Computed values

- gas-phase dissociative attachment (e + Ir(SiH$_{3}$)(CO) → CO + Ir(SiH$_{3}$)⁻): r2SCAN-D4//ωB97X-D3(BJ) (remark: not checked against measurements) 0 K thermochemical threshold energy 0.94 eV
- silicon (Si), Rh interstitial, charge 0, spin 1/2, about C2v symmetry, nucleus: Si with 4 Si at 2.32 to 2.40 Å and 1 Rh at 2.41 Å, 2.41 Å from the atom with the most spin, mean of 2 alike: HSE06 hybrid DFT (remark: sensitive to the k-mesh; the isotropic part lacks core polarization) isotropic HFCC of ²⁹Si -8.47 MHz, axial spin-dipolar term b of the ²⁹Si A-tensor (A∥ = a$_{iso}$ + 2b) -9.01 MHz
- amorphous In-Ga oxide (In:Ga = 1:1), O atom (neighbours Ga at 1.84 Å (which has 4 O), In at 2.16 Å (3 O), In at 2.17 Å (5 O); 3.11 Å from the defect) at interstitial H (charge 0; as a hydroxyl; nearest metals Ga at 2.4 Å, Ga at 2.6 Å, In at 2.7 Å, In at 2.8 Å and Ga at 2.8 Å): HSE06 on r2SCAN geometries (remark: a learned potential made the glass; this form is never the stable one in HSE06) spin-up minus spin-down s-electron count in the atomic PAW sphere 0.006 electrons, spin-up minus spin-down p occupancy of the atom's PAW sphere 0.058 electrons
- first intermediate in the aqueous oxidation of the Si-Ge bond of SiH2(OH)-Ge(GeH3)3 (a cluster model of SiGe) by H2O2, 3 further explicit waters, etchant at 1 mol/L, multistep oxidation; at this point: adduct: ωB97M-V/SMD//B3LYP-D4 bond order (Wiberg) of the Si–Ge linkage to the departing fragment 0.83, net atomic charge of the silicon centre from intrinsic atomic orbitals 0.95 e, q$_{IAO}$(leaving Ge) -0.20 e
- dissociative electron capture by CuBr to give Cu + Br⁻ in the gas phase: B2GP-PLYP-D3(BJ)//ωB97X-D3(BJ) (remark: not checked against measurements) 0 K thermochemical threshold energy -0.02 eV
- single chromium adatom on suspended monolayer HfS$_{2}$ (1T polytype) without defects: HSE06+rVV10 on r2SCAN+rVV10 geometries (remark: not checked against measurements; may not be converged; assumes that the spin changes freely) penetration barrier through the sheet from the landing site 3.66 eV
- one fluorine atom introduced into the amorphous Ti$_{35}$Al$_{15}$N$_{50}$ structure, in one cell, at the highest saddle of the easiest endless path, with nearby atoms Ti 1.91, Al 1.93, Ti 2.41 Å away, without zero-point energy: r2SCAN meta-GGA (remark: not checked against measurements; the glass itself settled at a saddle, which makes this unsure; for H in metallic glasses such barriers are mostly above the measured ones; a learned potential made the glass) activation energy for permeation per atom relative to F$_{2}$ gas -2.64 eV, activation energy for diffusion 2.71 eV
- atomic silicon incorporated interstitially just below the (110)-oriented Ta surface, most stable subsurface site at depths of 2.15 to 4.3 Å, 1.6 Si per nm²: rev-vdW-DF2 (remark: metastable, as a structure with a displaced host atom lies over 1 eV lower) maximum host-atom displacement 0.83 angstrom, elastic energy of the host crystal 3.36 eV
- AlHI/γ-TiAl(110) (Al-terminated): rev-vdW-DF2 (remark: some starts fell apart, so it may be short-lived) net Bader charge of the adsorbate -0.80 e, adsorption-induced work function change at a coverage of one adsorbate per 1.37 nm² 0.33 eV, maximum harmonic vibrational wavenumber of the adsorbate 1267 cm^-1
- amorphous InGaZnO4, O atom (bonded to 2 In and 2 Zn; 3.80 Å from the defect) at interstitial H (charge +1; as a hydroxyl; nearest metals Ga at 2.3 Å, Zn at 2.6 Å, In at 2.8 Å, In at 2.9 Å and In at 3.0 Å): r2SCAN meta-GGA (remark: such values missed their lab check; a learned potential made the glass; includes a lasting rearrangement of the glass) ¹⁷O QCC (C_Q) -3.24 MHz, EFG asymmetry parameter η 0.24
- dication [Ru(C$_{6}$H$_{5}$N$_{3}$)(OH)(H$_{2}$O)$_{4}$]²⁺ in water, octahedral, doublet, ligand bound by 1 ring N, protonated at ring N; ligand, in any protonation state: benzotriazole: B3LYP-D4/C-PCM with 12 explicit outer waters ⟨r(Ru–N_ring)⟩ 2.028 angstrom, Ru–O(H) bond length (avg.) 1.950 angstrom, Ru–water bond distance (avg.) 2.095 angstrom, number of H-bonds donated to outer-shell waters 9, number of hydrogen bonds accepted from outer-sphere water molecules 3
- Ta at the symmetric Σ17 [001] tilt grain boundary with (530) boundary plane in bcc Mo, Mo-site substitution, d = 2.6 Å from the GB plane, GB area per solute 0.87 nm²: r2SCAN meta-GGA (remark: this method missed its lab check) E$_{seg}$ relative to a substitutional site in bulk Mo (negative if bound) 0.21 eV
- amorphous In-Zn oxide (In:Zn = 1:1), O atom (bonded to 1 In and 2 Zn; 3.21 Å from the defect) at an O vacancy (charge 0; the missing O was bonded to 2 In and 1 Zn; nearest metals In at 1.7 Å, Zn at 2.0 Å, In at 2.2 Å, In at 3.1 Å and Zn at 3.8 Å): HSE06 on r2SCAN geometries (remark: such values missed their lab check; a learned potential made the glass) ¹⁷O QCC (C_Q) 4.66 MHz
- conversion of CH$_{3}$C(O)OOH and GeF(OH)$_{2}$(SiH$_{3}$) to CH$_{3}$COOH and GeF(OH)$_{2}$(OSiH$_{3}$) in an aqueous medium, 1 M undissociated species in pure water, implicit solvent only: PBE0-D3(BJ)/SMD//B3LYP-D4 (remark: checked against only a few measurements) ΔG at 25 °C -413.2 kJ/mol
- Cl on O's site in amorphous In-Ga-Zn oxide (In:Ga:Zn = 5:1:3): HSE06 (relaxed in HSE06) (remark: a learned potential made the glass; not checked against measurements; the sites that gave a value needn't be typical) site-to-site standard deviation of the oxygen vacancy filling energy (from ½Cl$_{2}$, charge 0 → +1, E$_{F}$ at the conduction band minimum) 0.55 eV, site-to-site standard deviation of the oxygen vacancy filling energy (from ½Cl$_{2}$, charge +2 → +1, E$_{F}$ at the conduction band minimum) 0.86 eV
- amorphous Al2O3 with 7.2 OH per nm², bis(ethylcyclopentadienyl)ruthenium adsorbed on a full inhibitor layer of acetylacetone (enol) (bound by Hacac + OH* → C5H7O2* + H2O; 3.6 per nm²), less one molecule per cell,, 1.11 nm² cell, gas at 10 Pa: transition-state theory on rev-vdW-DF2//r2SCAN+rVV10 (remark: not checked against measurements; one patch of a glass that a learned potential made; the slab has a lower form; with estimated vibrations) log10 of the equilibrium fractional coverage of the molecular (non-dissociated) precursor state at 250 °C, ignoring its reactions -9.0
- PtSi (space group Pnma), (201) surface, outer planes as cut: Pt/Si/Si/Pt at depths of 0.0/0.3/0.6/0.9 Å, axes: 5.7 × 3.6 × 6.0 Å: RPBE//rev-vdW-DF2 (remark: not checked against measurements) workfunction 4.77 eV; vs observed: PtSi (Pnma): work function = 5.4 eV (300 K)
- the gas-phase reaction YCp3 + HF → YCp2F + CpH: ωB97M-V//PBE0-D3(BJ) (remark: not checked against measurements) ΔrH(298 K) -37.4 kJ/mol, ΔG (298 K, 1 bar) -59 kJ/mol, ΔG (500 K, 1 bar) -74 kJ/mol, ΔG (700 K, 1 bar) -87 kJ/mol
- a free-standing (100) film of 10 cation layers cut from α-PbO2-type (Pbcn) SnO2, indexed on a 4.7 × 5.7 × 5.2 Å cell, bare: one-shot HSE06 on r2SCAN+rVV10 orbitals and geometries (remark: not checked against measurements; a one-shot gap may be too wide; the k-mesh can miss a band edge) EA (average of both surfaces) 6.49 eV, calculated electronic band gap (counting any surface states) 2.64 eV
- AlN(0001), with three F for every four top Al atoms, etch step *AlF2 + HCl(g) → *AlF2-Cl + H (on 1 N) (HCl splitting its H-Cl bond), 1.00 nm^2 surface supercell: r2SCAN+rVV10 (remark: the polar slab has an unscreened field) zero-point vibrational energy correction to the adsorption energy before reaction 0.07 eV
- CuPt$_{7}$ (space group Fm$\bar{3}$m, No. 225), orientation-averaged, single crystal, diffuse surface scattering (p = 0): r2SCAN + SOC + a Boltzmann size-effect model (remark: not checked against measurements; its bulk resistivity comes from a calculation that missed its lab check) ρ(295 K) of a square wire, w = h = 5 nm 25.8 μΩ cm, ρ(295 K) of a square wire, w = h = 10 nm 19.5 μΩ cm, ρ(295 K) of a square wire, w = h = 20 nm 16.4 μΩ cm, ρ(295 K) of a square wire, w = h = 50 nm 14.5 μΩ cm
- zirconium (Zr) (space group P6$_{3}$/mmc, No. 194), Ti at a substitutional site: PBEsol on r2SCAN geometries (remark: not checked against measurements) Ti defect formation energy (reference: elemental bulk Ti) 0.19 eV
- tungsten (110) surface, bare before adsorption, with 10.6 × 10¹⁴ Cl atoms/cm² adsorbed, removal of one surface atom as WCl(g), 0.85 nm^2 surface supercell: rev-vdW-DF2//r2SCAN+rVV10 (remark: not checked against measurements; an upper bound) removal energy at the easiest site found, with any ligands taken from the surface 8.69 eV
- a-HfO$_{2}$ functionalized with OH at 6.7 groups/nm², Zr atom (in C8H25N4Zr; bonded to 4 N, and to 2 O of the surface) of reacted Zr(NMe2)4 (turned into C8H25N4Zr (with H from the slab, on Hf and O)), surface concentration Γ = 0.84 nm⁻²: r2SCAN ΔSCF on r2SCAN+rVV10 geometries (remark: not checked against measurements; one small patch, and a learned potential made the glass; other products may be lower; less sure for a transition metal in a compound) core-level Zr 3d5/2 binding-energy shift (relative to Zr bonded to 4 N in gaseous Zr(NMe2)4) 0.62 eV, initial-state part of the Zr 3d5/2 shift (relative to Zr bonded to 4 N in gaseous Zr(NMe2)4) 1.50 eV, final-state (screening) part of the Zr 3d5/2 shift (relative to Zr bonded to 4 N in gaseous Zr(NMe2)4) -0.88 eV
- clean TiN(100) surface, ordered monolayer of the carboxylic acid C13H10O2 (R-COOH → RCOO* + ½ H2, R = biphenyl-4-yl), 3.2 molecules/nm², 2 per cell: optB88-vdW on rev-vdW-DF2 geometries (remark: not checked against measurements; noisy by about 0.05 eV) surface work function prior to functionalisation 3.19 eV
- anatase (titania), Ru interstitial, μ$_{i}$ = μ$_{i}$(pure element) for every species: rev-vdW-DF2 with HSE06 band edges (remark: a lower state may be missing; an unsure finite-size correction; the guest may have taken a host atom's site; not checked against measurements) midgap formation energy -0.36 eV, q minimizing the formation energy E$_{f}$(q) at E$_{F}$ = E$_{g}$/2 above the VBM 4 e
- bare Cu(111), HfCl4 adsorbed on a full inhibitor layer of 1,2,4-triazole (bound by triazole → C2H2N3* + ½ H2; 5.4 per nm²), less one molecule per cell,, 1.48 nm² cell: transition-state theory on r2SCAN+rVV10 (remark: not checked against measurements; the inhibitors move aside, over an unknown barrier; with estimated vibrations) Arrhenius E$_{des}$ for intact molecular desorption at 250 °C 1.85 eV, log10(A$_{des}$ / s⁻¹) for molecular desorption at 250 °C 16.8, log10 of the rate coefficient for molecular desorption in s⁻¹ at 150 °C -5.2, log10 of the rate coefficient for molecular desorption in s⁻¹ at 250 °C -1.0, log10 of the rate coefficient for molecular desorption in s⁻¹ at 350 °C 1.8
- the gas-phase reaction RuO4 + SiF(OH)(OSiH3)2 → RuO3(OSiF(OSiH3)2)(OH), second reactant: a molecular model of a silanol beside a fluoride; surface modeled: silica: transition-state theory with Eckart tunneling on r2SCAN-D4//ωB97X-D3(BJ) (remark: not checked against measurements) log10 rate constant (cm3 molecule-1 s-1, 100 °C, high-P limit) -29.0, log10 rate constant (cm3 molecule-1 s-1, 200 °C, high-P limit) -26.2, log10 rate constant (cm3 molecule-1 s-1, 300 °C, high-P limit) -24.3, log10 rate constant (cm3 molecule-1 s-1, 400 °C, high-P limit) -23.0
- GaN(10$\bar{1}$0) terminated by Ga–NH$_{2}$ and N–H groups (one per surface Ga and N, respectively), reaction N-GaMe2* + NH2 → N-GaMe(CH2)* + NH3 (hydrogen abstraction by a radical; following N-H* + GaMe3 → N-GaMe2* + CH4; the grafted Ga is bonded to one N and one NH2 of the surface), slab area 0.99 nm² per cell: rev-vdW-DF2//r2SCAN+rVV10 (remark: not checked against measurements) net energy change from isolated reactants to isolated products -0.43 eV, E$_{rxn}$ at the preferred site among those considered (non-interacting reactants to non-interacting products) -0.49 eV, reaction energy from isolated reactants to adsorbed products (before desorption) -0.72 eV, energy change on desorption of the product molecule (adsorbed → gas) 0.29 eV
- unsupported 8-cation-layer ZrO$_{2}$ (011) slab cleaved from the monoclinic P21/c phase, NH$_{3}$ uptake: 1 per 38 Å² per face: r2SCAN on r2SCAN+rVV10 geometries (remark: not checked against measurements) surface formation energy (mean of both faces, relative to the crystal and free NH3 at 0 K) 0.94 J/m^2, E$_{rel}$ w.r.t. monoclinic P21/c bulk and NH$_{3}$(g) at 0 K 278.0 meV per cation, ΔE per adsorbed NH$_{3}$ with respect to the clean film (negative when adsorption is favored) -1.538 eV
- atomic H adlayer on Co/Si-terminated CoSi(100), cell cross-section 1.17 nm^2: r2SCAN+rVV10//rev-vdW-DF2 (remark: not checked against measurements; the slab's lower magnetic state isn't used) mean energy of formation per adsorbate from H$_{2}$(g) at 0.9 per nm² -0.28 eV, mean energy of formation per adsorbate from H$_{2}$(g) at 7.7 per nm² -0.35 eV, mean energy of formation per adsorbate from H$_{2}$(g) at 10.2 per nm² -0.36 eV, mean energy of formation per adsorbate from H$_{2}$(g) at 12.8 per nm² -0.31 eV, mean energy of formation per adsorbate from H$_{2}$(g) at 15.4 per nm² -0.27 eV, mean energy of formation per adsorbate from H$_{2}$(g) at 17.9 per nm² -0.24 eV
- iridium (Ir): r2SCAN + SOC (remark: not checked against measurements) (ħω_p)² 102 eV²